DFT results

Task: estimate the rev-vdW-DF2 result for CHCHCCCHCHCC adsorbed on Rh(100).
Answer: shortest bond from adsorbate C to surface Rh 1.99 Å and longest C-C bond length within the adsorbate 1.46 Å